DFT results

Hf5 Ni1 Sn3 [P63/mcm], r2SCAN structure / LAK + Boltzmann transport with a constant mean free path (remark: the same calculation in r2SCAN missed its lab check; so anisotropic that a polycrystal's value can lie far from the mean) / apparent carrier density from the size of the mean Hall coefficient at 295 K: 9.15 ×10²² cm⁻³ / Hall mobility at 295 K per nm of mean free path: 0.405 cm²/(V s)
Li4 Sb4 Sr3 [Immm], r2SCAN structure, axes a < b < c / PBEsol + Boltzmann transport with a constant mean free path (remark: the same calculation in r2SCAN missed its lab check; without dispersion, so weakly bound layers or chains may lie too far apart; so anisotropic that a polycrystal's value can lie far from the mean) / apparent carrier density from the size of the mean Hall coefficient at 295 K: 0.0956 ×10²² cm⁻³ / Hall mobility at 295 K per nm of mean free path: 7.43 cm²/(V s)
Ir3 Mo1 [P63/mmc], r2SCAN structure / r²SCAN + Boltzmann transport with a constant mean free path (remark: this method missed its lab check; the bands' parts of the mean Hall coefficient nearly cancel, so unequal scattering could change even its sign) / apparent carrier density from the size of the mean Hall coefficient at 295 K: 13.8 ×10²² cm⁻³ / Hall mobility at 295 K per nm of mean free path: 0.492 cm²/(V s)
La1 Zn5 [P6/mmm], r2SCAN structure / r²SCAN+SOC + Boltzmann transport with a constant mean free path (remark: the same calculation in r2SCAN missed its lab check) / apparent carrier density from the size of the mean Hall coefficient at 295 K: 2.03 ×10²² cm⁻³ / Hall mobility at 295 K per nm of mean free path: 1.76 cm²/(V s)
P7 Pd9 Zr5 [Amm2], r2SCAN structure, axes a < c < b / r²SCAN+SOC + Boltzmann transport with a constant mean free path (remark: the same calculation in r2SCAN missed its lab check) / apparent carrier density from the size of the mean Hall coefficient at 295 K: 0.442 ×10²² cm⁻³ / Hall mobility at 295 K per nm of mean free path: 2.49 cm²/(V s)
B2 ScAg [Pm-3m], r2SCAN structure / r²SCAN+SOC + Boltzmann transport with a constant mean free path (remark: the same calculation in r2SCAN missed its lab check) / apparent carrier density from the size of the mean Hall coefficient at 295 K: 12.5 ×10²² cm⁻³ / Hall mobility at 295 K per nm of mean free path: 0.501 cm²/(V s)
Mo6 S8 Tl1 [R-3], r2SCAN structure / LAK + Boltzmann transport with a constant mean free path (remark: the same calculation in r2SCAN missed its lab check) / apparent carrier density from the size of the mean Hall coefficient at 295 K: 0.862 ×10²² cm⁻³ / Hall mobility at 295 K per nm of mean free path: 1.82 cm²/(V s)
Be5 Pd1 [F-43m], r2SCAN structure / r²SCAN + Boltzmann transport with a constant mean free path (remark: this method missed its lab check) / apparent carrier density from the size of the mean Hall coefficient at 295 K: 0.847 ×10²² cm⁻³ / Hall mobility at 295 K per nm of mean free path: 3.02 cm²/(V s)
L12 Pt3Ga [Pm-3m], r2SCAN structure / LAK + Boltzmann transport with a constant mean free path (remark: the same calculation in r2SCAN missed its lab check; the lattice has imaginary phonons at 295 K in one or more functionals) / apparent carrier density from the size of the mean Hall coefficient at 295 K: 2.65 ×10²² cm⁻³ / Hall mobility at 295 K per nm of mean free path: 2.14 cm²/(V s)
Rh1 Si1 Ti1 [Pnma], r2SCAN structure, axes b < a < c / HSE06 + Boltzmann transport with a constant mean free path (remark: the same calculation in r2SCAN missed its lab check) / apparent carrier density from the size of the mean Hall coefficient at 295 K: 11.8 ×10²² cm⁻³ / Hall mobility at 295 K per nm of mean free path: 0.341 cm²/(V s)
RhBe [Pm-3m], r2SCAN structure / r²SCAN + Boltzmann transport with a constant mean free path (remark: this method missed its lab check) / apparent carrier density from the size of the mean Hall coefficient at 295 K: 4.43 ×10²² cm⁻³ / Hall mobility at 295 K per nm of mean free path: 2.57 cm²/(V s)
Ni3 Te2 [P21/m], r2SCAN structure, axes b < a < c / LAK + Boltzmann transport with a constant mean free path (remark: the same calculation in r2SCAN missed its lab check) / apparent carrier density from the size of the mean Hall coefficient at 295 K: 5.69 ×10²² cm⁻³ / Hall mobility at 295 K per nm of mean free path: 0.677 cm²/(V s)
Ca2Cu [Pnma], r2SCAN structure, axes b < a < c / PBEsol + Boltzmann transport with a constant mean free path (remark: the same calculation in r2SCAN missed its lab check; without dispersion, so weakly bound layers or chains may lie too far apart) / apparent carrier density from the size of the mean Hall coefficient at 295 K: 4.93 ×10²² cm⁻³ / Hall mobility at 295 K per nm of mean free path: 0.597 cm²/(V s)
La2 Rh7 [R-3m], r2SCAN structure / r²SCAN + Boltzmann transport with a constant mean free path (remark: this method missed its lab check; the bands' parts of the mean Hall coefficient nearly cancel, so unequal scattering could change even its sign; so anisotropic that a polycrystal's value can lie far from the mean) / apparent carrier density from the size of the mean Hall coefficient at 295 K: 7.88 ×10²² cm⁻³ / Hall mobility at 295 K per nm of mean free path: 0.586 cm²/(V s)
Ni1 P1 Rh1 [P-62m], r2SCAN structure / LAK + Boltzmann transport with a constant mean free path (remark: the same calculation in r2SCAN missed its lab check; the mean Hall coefficient's sign depends on the scattering that is assumed) / apparent carrier density from the size of the mean Hall coefficient at 295 K: 1.39 ×10²² cm⁻³ / Hall mobility at 295 K per nm of mean free path: 2.37 cm²/(V s)
Ru1 Ta1 [P4/mmm], r2SCAN structure / LAK + Boltzmann transport with a constant mean free path (remark: the same calculation in r2SCAN missed its lab check; the lattice has imaginary phonons at 295 K in one or more functionals; the mean Hall coefficient's sign depends on the scattering that is assumed) / apparent carrier density from the size of the mean Hall coefficient at 295 K: 9.21 ×10²² cm⁻³ / Hall mobility at 295 K per nm of mean free path: 1.06 cm²/(V s)
Nb3Au2 [I4/mmm], r2SCAN structure / r²SCAN + Boltzmann transport with a constant mean free path (remark: this method missed its lab check) / apparent carrier density from the size of the mean Hall coefficient at 295 K: 4.54 ×10²² cm⁻³ / Hall mobility at 295 K per nm of mean free path: 1.13 cm²/(V s)
MoPt2-type VNi2, r2SCAN structure, axes a < b < c / LAK + Boltzmann transport with a constant mean free path (remark: the same calculation in r2SCAN missed its lab check; so anisotropic that a polycrystal's value can lie far from the mean) / apparent carrier density from the size of the mean Hall coefficient at 295 K: 18.2 ×10²² cm⁻³ / Hall mobility at 295 K per nm of mean free path: 0.492 cm²/(V s)
Ni1 P1 Zr4 [P4/mcc], r2SCAN structure / PBEsol + Boltzmann transport with a constant mean free path (remark: the same calculation in r2SCAN missed its lab check) / apparent carrier density from the size of the mean Hall coefficient at 295 K: 3.10 ×10²² cm⁻³ / Hall mobility at 295 K per nm of mean free path: 1.13 cm²/(V s)
In4 Sr1 [I4/mmm], r2SCAN structure / HSE06 + Boltzmann transport with a constant mean free path (remark: the same calculation in r2SCAN missed its lab check; so anisotropic that a polycrystal's value can lie far from the mean) / apparent carrier density from the size of the mean Hall coefficient at 295 K: 0.862 ×10²² cm⁻³ / Hall mobility at 295 K per nm of mean free path: 2.53 cm²/(V s)
Ca2Pd3Ge [R-3m], r2SCAN structure / r²SCAN+SOC + Boltzmann transport with a constant mean free path (remark: the same calculation in r2SCAN missed its lab check) / apparent carrier density from the size of the mean Hall coefficient at 295 K: 2.23 ×10²² cm⁻³ / Hall mobility at 295 K per nm of mean free path: 1.35 cm²/(V s)
Ga3 Ni5 Sn2 [Cmcm], r2SCAN structure, axes a < c < b / r²SCAN+SOC + Boltzmann transport with a constant mean free path (remark: the same calculation in r2SCAN missed its lab check; so anisotropic that a polycrystal's value can lie far from the mean) / apparent carrier density from the size of the mean Hall coefficient at 295 K: 5.42 ×10²² cm⁻³ / Hall mobility at 295 K per nm of mean free path: 0.866 cm²/(V s)
Au3 Li1 Sn4 [P63mc], r2SCAN structure / r²SCAN+SOC + Boltzmann transport with a constant mean free path (remark: the same calculation in r2SCAN missed its lab check; so anisotropic that a polycrystal's value can lie far from the mean) / apparent carrier density from the size of the mean Hall coefficient at 295 K: 3.05 ×10²² cm⁻³ / Hall mobility at 295 K per nm of mean free path: 0.988 cm²/(V s)
TaGe2 [P6222], r2SCAN structure / LAK + Boltzmann transport with a constant mean free path (remark: the same calculation in r2SCAN missed its lab check) / apparent carrier density from the size of the mean Hall coefficient at 295 K: 1.57 ×10²² cm⁻³ / Hall mobility at 295 K per nm of mean free path: 2.28 cm²/(V s)